We ran B3LYP-D4/C-PCM with no outer waters on the [Ag(C3H3N2)2]⁻ anion in water (linear, singlet, ligand bound by 2 ring N; ligand, in any protonation state: pyrazole) and found that its length of the bond between Ag and the ring N of the ligand is 2.074 Å.